DFT results

Langmuir–Hinshelwood step H₂* + Br* → HBr* + H* on Si-terminated Mo₃Si(110); harmonic transition-state theory on RPBE//rev-vdW-DF2; log10 of the site-normalized forward rate constant in s⁻¹ at unit coverages, 200 °C: 1.2; log10 of the site-normalized forward rate constant in s⁻¹ at unit coverages, 300 °C: 3.4; log10 of the site-normalized forward rate constant in s⁻¹ at unit coverages, 400 °C: 4.9; log10 of the reverse rate coefficient in s⁻¹ per surface site at 300 °C, for unit coverages of the reacting species: 13.1
CH₂CNHCH* dissociation to CH₂CNHC* + H* at the (0001) surface of cobalt; harmonic transition-state theory on RPBE//rev-vdW-DF2; base-10 logarithm of the forward reaction rate constant in s⁻¹ at 200 °C: 6.7; base-10 logarithm of the forward reaction rate constant in s⁻¹ at 300 °C: 7.9; base-10 logarithm of the forward reaction rate constant in s⁻¹ at 400 °C: 8.6; log10 of the reverse rate coefficient in s⁻¹ per surface site at 300 °C, for unit coverages of the reacting species: 7.9
reaction Ni(tmeda)(C2H5)Cl* → Ni(tmeda)(C2H4)Cl* + H* on Al/Ni-terminated NiAl(110), tmeda: tetramethylethylenediamine; harmonic transition-state theory on RPBE//rev-vdW-DF2; base-10 logarithm of the forward reaction rate constant in s⁻¹ at 200 °C: -4.8; base-10 logarithm of the forward reaction rate constant in s⁻¹ at 300 °C: -1.8; base-10 logarithm of the forward reaction rate constant in s⁻¹ at 400 °C: 0.3
SiF₄* dissociation to SiF₃* + F* on the Ti₅Si₃(0001) surface exposing both Si and Ti; harmonic transition-state theory on RPBE//rev-vdW-DF2 (remark: the program warned about an electronic state; the barrier may be too low, as DFT didn't follow the whole path); base-10 logarithm of the forward reaction rate constant in s⁻¹ at 200 °C: 12.2; base-10 logarithm of the forward reaction rate constant in s⁻¹ at 300 °C: 12.4; base-10 logarithm of the forward reaction rate constant in s⁻¹ at 400 °C: 12.5; log10 of the probability of reaction per surface impingement from the gas at 300 °C: -0.1
reaction Al(CH3CH(CH2)CH3)2(N(CH3)2)* → Al(CH3CH(CH2)CH3)(N(CH3)2)* + CH3CH(CH2)CH3* on Al/Sc-terminated Al3Sc(111); harmonic transition-state theory on RPBE//rev-vdW-DF2; base-10 logarithm of the forward reaction rate constant in s⁻¹ at 200 °C: 7.0; base-10 logarithm of the forward reaction rate constant in s⁻¹ at 300 °C: 8.1; base-10 logarithm of the forward reaction rate constant in s⁻¹ at 400 °C: 8.8; log10 of the reverse rate coefficient in s⁻¹ per surface site at 300 °C, for unit coverages of the reacting species: 4.6; log10 of the probability of reaction per surface impingement from the gas at 300 °C: -11.7
elementary step COH* → OH* + C* on TiN(100) with mixed N/Ti termination; harmonic transition-state theory on rev-vdW-DF2 (remark: this method missed its lab check on barriers); base-10 logarithm of the forward reaction rate constant in s⁻¹ at 200 °C: 9.7; base-10 logarithm of the forward reaction rate constant in s⁻¹ at 300 °C: 10.2; base-10 logarithm of the forward reaction rate constant in s⁻¹ at 400 °C: 10.6; log10 of the reverse rate coefficient in s⁻¹ per surface site at 300 °C, for unit coverages of the reacting species: 3.2
reaction (Cp)* → CHCHCHCHCH* on Si-terminated PtSi(011) (axes b < a < c); harmonic transition-state theory on r2SCAN+rVV10//rev-vdW-DF2 (remark: the same calculation in rev-vdW-DF2 missed its lab check on barriers); base-10 logarithm of the forward reaction rate constant in s⁻¹ at 200 °C: -5.5; base-10 logarithm of the forward reaction rate constant in s⁻¹ at 300 °C: -2.1; base-10 logarithm of the forward reaction rate constant in s⁻¹ at 400 °C: 0.4; decadic logarithm of the backward rate coefficient in s⁻¹ at 300 °C: -1.2
I atom transfer from adsorbed SiI₂N(CH₃)₂ to the Si-terminated (112) surface of tetragonal MoSi₂, leaving SiIN(CH₃)₂*; harmonic transition-state theory on r2SCAN+rVV10//rev-vdW-DF2 (remark: the same calculation in rev-vdW-DF2 missed its lab check on barriers; the saddle has no imaginary mode on a rigid slab); base-10 logarithm of the forward reaction rate constant in s⁻¹ at 200 °C: 11.9; base-10 logarithm of the forward reaction rate constant in s⁻¹ at 300 °C: 12.0; base-10 logarithm of the forward reaction rate constant in s⁻¹ at 400 °C: 12.1; log10 of the reverse rate coefficient in s⁻¹ per surface site at 300 °C, for unit coverages of the reacting species: 8.9
reaction AlH2(dmap)* → AlH2* + dmap* on Al-terminated θ-CuAl2(001), dmap: 1-dimethylamino-2-propoxide; harmonic transition-state theory on optB88-vdW//rev-vdW-DF2 (remark: the same calculation in rev-vdW-DF2 missed its lab check on barriers; DFT didn't follow the whole path); base-10 logarithm of the forward reaction rate constant in s⁻¹ at 200 °C: 0.7; base-10 logarithm of the forward reaction rate constant in s⁻¹ at 300 °C: 3.0; base-10 logarithm of the forward reaction rate constant in s⁻¹ at 400 °C: 4.5; log10 of the reverse rate coefficient in s⁻¹ per surface site at 300 °C, for unit coverages of the reacting species: 5.0; log10 of the probability of reaction per surface impingement from the gas at 300 °C: 0.0
the reaction SiHF2* → SiF2* + H* on Rh(211); harmonic transition-state theory on optB88-vdW//rev-vdW-DF2 (remark: the same calculation in rev-vdW-DF2 missed its lab check on barriers; the saddle is mainly another motion than the bond's breaking); base-10 logarithm of the forward reaction rate constant in s⁻¹ at 200 °C: 11.9; base-10 logarithm of the forward reaction rate constant in s⁻¹ at 300 °C: 12.0; base-10 logarithm of the forward reaction rate constant in s⁻¹ at 400 °C: 12.0; log10 of the reverse rate coefficient in s⁻¹ per surface site at 300 °C, for unit coverages of the reacting species: 2.1
reaction C6H6* → cyclo[CCHCHCHCHCH]* + H* on Si-terminated C54-TiSi2(111) precovered with 18.4 Si per nm², lateral cell area: 1.36 nm²; harmonic transition-state theory on optB88-vdW//rev-vdW-DF2 (remark: the same calculation in rev-vdW-DF2 missed its lab check on clean surfaces' barriers; the surface itself rearranges; the layer rearranges into a lower form than its reference; an adsorbed state may be short-lived; the layer is metastable; only an estimate, as no saddle converged); base-10 logarithm of the forward reaction rate constant in s⁻¹ at 200 °C: 9.2; base-10 logarithm of the forward reaction rate constant in s⁻¹ at 300 °C: 10.1; base-10 logarithm of the forward reaction rate constant in s⁻¹ at 400 °C: 10.8; log10 of the reverse rate coefficient in s⁻¹ per surface site at 300 °C, for unit coverages of the reacting species: -8.2
TiBr₂(ads) → TiBr(ads) + Br(ads) on Al-terminated γ-TiAl(110); harmonic transition-state theory on RPBE//rev-vdW-DF2 (remark: may include the slab's own magnetism); base-10 logarithm of the forward reaction rate constant in s⁻¹ at 200 °C: 4.2; base-10 logarithm of the forward reaction rate constant in s⁻¹ at 300 °C: 5.6; base-10 logarithm of the forward reaction rate constant in s⁻¹ at 400 °C: 6.6
surface reaction Si(CH₃)₂(OC(CH₃)(CHC(CH₃)(O)))(ads) → acac(ads) + Si(CH₃)₂(ads) on Ir(111), acac: acetylacetonate; harmonic transition-state theory on rev-vdW-DF2 (remark: this method missed its lab check on barriers); base-10 logarithm of the forward reaction rate constant in s⁻¹ at 200 °C: 5.9; base-10 logarithm of the forward reaction rate constant in s⁻¹ at 300 °C: 7.1; base-10 logarithm of the forward reaction rate constant in s⁻¹ at 400 °C: 8.0; log10 of the reverse rate coefficient in s⁻¹ per surface site at 300 °C, for unit coverages of the reacting species: 8.2
step MoF₅* + B* → MoF₄* + BF* on Mo(110) with a preadsorbed B coverage of 23.2 nm⁻², lateral cell area: 1.12 nm²; harmonic transition-state theory on optB88-vdW//rev-vdW-DF2 (remark: the same calculation in rev-vdW-DF2 missed its lab check on clean surfaces' barriers; a ligand has nearly left the adsorbed molecule; the barrier may be too high, as the path starts above the reactants' lowest state; only an estimate, as no saddle converged); log10 of the site-normalized forward rate constant in s⁻¹ at unit coverages, 200 °C: -1.0; log10 of the site-normalized forward rate constant in s⁻¹ at unit coverages, 300 °C: 1.5; log10 of the site-normalized forward rate constant in s⁻¹ at unit coverages, 400 °C: 3.2
the reaction PO* → O* + P* on Si-terminated MnP-type RhSi(011) (axes b < a < c); harmonic transition-state theory on r2SCAN+rVV10//rev-vdW-DF2 (remark: the same calculation in rev-vdW-DF2 missed its lab check on barriers); base-10 logarithm of the forward reaction rate constant in s⁻¹ at 200 °C: 1.3; base-10 logarithm of the forward reaction rate constant in s⁻¹ at 300 °C: 3.4; base-10 logarithm of the forward reaction rate constant in s⁻¹ at 400 °C: 4.9; log10 of the reverse rate coefficient in s⁻¹ per surface site at 300 °C, for unit coverages of the reacting species: 8.6
SiF₂I₂* → SiF₂I* + I* step on ruthenium/silicon-terminated CsCl-type RuSi(110); harmonic transition-state theory on optB88-vdW//rev-vdW-DF2 (remark: the same calculation in rev-vdW-DF2 missed its lab check on barriers; an adsorbed state has a lower form, perhaps behind a barrier; it probably has a faster way to split); base-10 logarithm of the forward reaction rate constant in s⁻¹ at 200 °C: 11.8; base-10 logarithm of the forward reaction rate constant in s⁻¹ at 300 °C: 12.1; base-10 logarithm of the forward reaction rate constant in s⁻¹ at 400 °C: 12.3
CHCHCHCHCH* dissociation to CHCHCHCHC* + H* at the (110) surface of tungsten; harmonic transition-state theory on RPBE//rev-vdW-DF2; base-10 logarithm of the forward reaction rate constant in s⁻¹ at 200 °C: 10.4; base-10 logarithm of the forward reaction rate constant in s⁻¹ at 300 °C: 10.9; base-10 logarithm of the forward reaction rate constant in s⁻¹ at 400 °C: 11.3; log10 of the reverse rate coefficient in s⁻¹ per surface site at 300 °C, for unit coverages of the reacting species: 4.3
*Al(CH₃)₂Cl₂ → *Al(CH₃)₂Cl + *Cl on Al₃Ti(110) (Al-terminated); harmonic transition-state theory on r2SCAN+rVV10//rev-vdW-DF2 (remark: the same calculation in rev-vdW-DF2 missed its lab check on barriers; the saddle is mainly another motion than the bond's breaking); base-10 logarithm of the forward reaction rate constant in s⁻¹ at 200 °C: 7.1; base-10 logarithm of the forward reaction rate constant in s⁻¹ at 300 °C: 8.1; base-10 logarithm of the forward reaction rate constant in s⁻¹ at 400 °C: 8.7
MoNF₂* → MoNF* + F* on the Mo/N-terminated β-Mo₂N(001) surface; harmonic transition-state theory on RPBE//rev-vdW-DF2; base-10 logarithm of the forward reaction rate constant in s⁻¹ at 200 °C: 7.8; base-10 logarithm of the forward reaction rate constant in s⁻¹ at 300 °C: 8.8; base-10 logarithm of the forward reaction rate constant in s⁻¹ at 400 °C: 9.5; log10 of the reverse rate coefficient in s⁻¹ per surface site at 300 °C, for unit coverages of the reacting species: 6.7
the reaction Ru(EtCp)2* → Ru(cyclo[C(CH2CH3)CCHCHCH])(EtCp)* + H* on Ru(10-15); harmonic transition-state theory on rev-vdW-DF2 (remark: this method missed its lab check on barriers; the barrier may be too low, as DFT didn't follow the whole path); base-10 logarithm of the forward reaction rate constant in s⁻¹ at 200 °C: 6.9; base-10 logarithm of the forward reaction rate constant in s⁻¹ at 300 °C: 7.9; base-10 logarithm of the forward reaction rate constant in s⁻¹ at 400 °C: 8.6; log10 of the reverse rate coefficient in s⁻¹ per surface site at 300 °C, for unit coverages of the reacting species: -12.4; log10 of the probability of reaction per surface impingement from the gas at 300 °C: 0.0
Ta(CH₃NCH₂)_ads → Ta_ads + CH₃NCH₂_ads step on the Al-terminated Al₃Ta(110) surface; harmonic transition-state theory on r2SCAN+rVV10//rev-vdW-DF2 (remark: the same calculation in rev-vdW-DF2 missed its lab check on barriers); base-10 logarithm of the forward reaction rate constant in s⁻¹ at 200 °C: -5.2; base-10 logarithm of the forward reaction rate constant in s⁻¹ at 300 °C: -1.8; base-10 logarithm of the forward reaction rate constant in s⁻¹ at 400 °C: 0.5; log10 of the reverse rate coefficient in s⁻¹ per surface site at 300 °C, for unit coverages of the reacting species: 9.4
CH₃C(CH)NCHC(a) → CH₃C(CH)N(a) + CHC(a) at the Si-terminated CoSi₂(111) surface; harmonic transition-state theory on RPBE//rev-vdW-DF2; base-10 logarithm of the forward reaction rate constant in s⁻¹ at 200 °C: 0.8; base-10 logarithm of the forward reaction rate constant in s⁻¹ at 300 °C: 3.2; base-10 logarithm of the forward reaction rate constant in s⁻¹ at 400 °C: 4.9; log10 of the reverse rate coefficient in s⁻¹ per surface site at 300 °C, for unit coverages of the reacting species: 4.8
reaction Ta(N(CH3)2)4N* → Ta(N(CH3)2)3N* + N(CH3)2* on N-terminated ε-TaN(10-11); harmonic transition-state theory on RPBE//rev-vdW-DF2 (remark: no saddle, as the path falls straight to the products); base-10 logarithm of the forward reaction rate constant in s⁻¹ at 200 °C: 13.0; base-10 logarithm of the forward reaction rate constant in s⁻¹ at 300 °C: 13.1; base-10 logarithm of the forward reaction rate constant in s⁻¹ at 400 °C: 13.1; log10 of the reverse rate coefficient in s⁻¹ per surface site at 300 °C, for unit coverages of the reacting species: -10.6
Al(C₂H₅)Cl₂* dissociation to Al(C₂H₅)Cl* + Cl* on the RhAl(110) surface exposing both Al and Rh; harmonic transition-state theory on optB88-vdW//rev-vdW-DF2 (remark: the same calculation in rev-vdW-DF2 missed its lab check on barriers); base-10 logarithm of the forward reaction rate constant in s⁻¹ at 200 °C: 11.5; base-10 logarithm of the forward reaction rate constant in s⁻¹ at 300 °C: 11.7; base-10 logarithm of the forward reaction rate constant in s⁻¹ at 400 °C: 11.8; log10 of the reverse rate coefficient in s⁻¹ per surface site at 300 °C, for unit coverages of the reacting species: 11.6; log10 of the probability of reaction per surface impingement from the gas at 300 °C: 0.0